Calculations on a surface Cu atom (bonded to 9 Cu, and to N of the adsorbate; 0.2 Å above the adsorbate-free surface's top heavy atom) beside intact adsorbed SiH2(NHtBu)2 on bare Cu(111) (coverage 0.67 per nm²) with RPBE ΔSCF on r2SCAN+rVV10 geometries (remark: its lab check passed, but had no case like this) yield a core-level Cu 2p3/2 binding energy (from the Fermi level, calibrated to one measured line) of 932.59 eV and a core-level Cu 2p3/2 binding-energy shift (relative to the substrate's own line) of -0.23 eV.